Computed values

| Compound | Space group | System | Functional | BEEF-vdW nitrogen adsorption energy E_ads [eV] | BEEF-vdW oxygen adsorption energy E_ads [eV] | Difference in adsorption energies ΔE_ads(N) − ΔE_ads(O) at the BEEF-vdW level [eV] |
|---|---|---|---|---|---|---|
| Fe2CoRu (110) | Fm-3m, #225 | slab: large | BEEF-vdW, on RPBE's structures | -0.97 | -0.70 | -0.27 |